Simulation summary

Compound	Space group	Case	Theory	Remark	Result	experimental value
MgTaVO₂F₈	Cm, monoclinic	-	r2SCAN+D3(BJ)	-	V/N 14.7 Å³/atom	-
LaYRhPd	Amm2, orthorhombic	-	PET-OMat-S (machine-learned potential)	-	bulk modulus B 77 GPa	-
wurtzite MgSe	P6₃mc, hexagonal	under biaxial strain of -4.5% in the (10-10) plane	BLYP	without LO-TO splitting	highest Γ-point phonon frequency 291 cm⁻¹	-
HgCu4	I4/m	+2% uniaxial strain along [110]	r2SCAN meta-GGA	-	wavenumber of the lowest-lying optical phonon at the Brillouin zone centre (negative if imaginary) 101.4 cm⁻¹	-
Na2GeCl4	Cmmm	-	r2SCAN meta-GGA	-	formation enthalpy -1.56 eV per atom	-
CaCd₂GeSi	I4mm, tetragonal	-	DFT (PBEsol)	-	average DOS within approximately ±0.2 eV of the Fermi level 0.397 states/eV per atom; ħω_p (directional average) 4.984 eV; in-plane Drude plasma frequency 4.287 eV; bare c-axis plasma frequency ω_p,c 6.144 eV; directionally averaged resistivity–mean free path product 14.99 10⁻¹⁶ Ω m²; in-plane ρ_0 × λ (⊥ c) 21.33 10⁻¹⁶ Ω m²	-
hawleyite (CdS)	-	[110] axis strained uniaxially by +1%	PET-OMAD-S (machine-learned potential)	-	E_strained − E_unstrained 0.366 meV atom⁻¹; uniaxial stress (tension positive) 0.472 GPa	-
HfSSe	P3m1, trigonal	-	GW (G₀W₀@r2SCAN)	-	theoretical band-gap energy 1.23 eV	-
ZrVRu₂	P4/mmm, tetragonal	-	PET-OMat-S (machine-learned potential)	-	formation enthalpy -0.35 eV per atom	-
PdAuIn₂	P4/mmm, tetragonal	at 10 gigapascals	DFT-LDA	-	V/N 16.6 Å³/atom	-
Ba₂TlSbO₆	I4/m, tetragonal	-	r2SCAN meta-GGA	doubtful: the cell is unstable against strain in DFT	bulk modulus B 130 GPa	-
alpha-Ti	-	under biaxial strain of -1.2% in the (10-10) plane	PET-MAD-S 1.6 (machine-learned potential)	-	wavenumber of the lowest-lying optical phonon at the Brillouin zone centre (negative if imaginary) 110.3 cm⁻¹	-
Pt₃Te₄Se₂	R3, rhombohedral	-	r2SCAN+D3(BJ)	-	V/N 23.4 Å³/atom	-
ordered Fe₃Sn₀.₅Ge₀.₅	P4/mmm, tetragonal	-	r2SCAN meta-GGA	-	theoretical band-gap energy 0.00 eV	-
ZnCo3Al2	P4/mmm	-	AM05	-	formation enthalpy -0.44 eV per atom	-
SrPdPt2O6	Cmmm	+3% biaxial strain in the (100) plane	SevenNet-0 (machine-learned potential)	-	V/N 13.3 Å³/atom	-
Ti₄PtLi	P4/mmm, tetragonal	-	PBEsol+DMFT	-	largest screened d-shell local moment in the paramagnetic phase 0.117 Bohr magnetons; largest instantaneous d-shell moment m_inst 1.714 Bohr magnetons; mass enhancement m*/m 1.159	-
Ni₂Cu₃	P-3m1, trigonal	-	r2SCAN+rVV10	-	V/N 12.2 Å³/atom	-
Rb₂YSbTe₄	P2/m, monoclinic	-	DFT (PBEsol)	-	formation enthalpy -0.95 eV per atom	-
SrLiZn	P4/nmm	on the lattice of SrMgZn	AM05	-	average DOS within approximately ±0.2 eV of the Fermi level 0.821 states/eV per atom	-
In₅AlAs₆	P-4m2, tetragonal	-	r2SCAN meta-GGA	-	directionally averaged hole effective mass (harmonic mean) 0.077 m0	-
NiSc	Pm-3m, cubic	-	DFT (PBEsol)	-	average DOS within approximately ±0.4 eV of the Fermi level 0.680 states/eV per atom; maximum zone-centre vibrational frequency of the computational cell 257.2 cm⁻¹	-
Nb₂TiSiC₄	P3m1, trigonal	-	HSE06 hybrid DFT	-	wavenumber of the lowest-lying optical phonon at the Brillouin zone centre (negative if imaginary) 87.92 cm⁻¹	-
hexagonal VB₂	-	[0001] axis strained uniaxially by +3%	MACE-MPA-0 (machine-learned potential)	-	E_strained − E_unstrained 9.225 meV atom⁻¹; uniaxial stress (tension positive) 12.20 GPa	-
Sb₃GaSe₂S₂Te₂	Cm, monoclinic	-	DFT-LDA	doubtful: it includes the strain energy of another functional's geometry	formation enthalpy -0.26 eV per atom	-
CsVOBr₃Cl	P1, triclinic	-	r2SCAN meta-GGA	doubtful	directionally averaged hole effective mass (harmonic mean) 2.821 m0	-
BaSrN₂Cl	P-1, triclinic	-	PET-OMAD-S (machine-learned potential)	-	shear sound speed (polycrystalline) 2.219 km/s; Debye temperature derived from elastic moduli 266.8 K	-
Na₂CaSnBr₆	R3, rhombohedral	-	DFT (PBEsol)	without LO-TO splitting	highest Γ-point phonon frequency 187 cm⁻¹	-
TaRuCoZn	F-43m, cubic	-	DFT (PBEsol)	doubtful	electron-phonon coupling strength λ 0.050; electronic mean free path at T = 300 K 38.27 nm	-
CdP₂	I4₁22, tetragonal	-	r2SCANh	-	theoretical band-gap energy 1.50 eV	CdP2 (phase not stated): band gap = 2.02 eV
AlB₃As₄	Cm, monoclinic	-	rSCAN	doubtful: it includes the strain energy of another functional's geometry	formation enthalpy -0.06 eV per atom	-
Ca₄PI₅	C2/m, monoclinic	-	HSE06 hybrid DFT	-	V/N 36.5 Å³/atom	-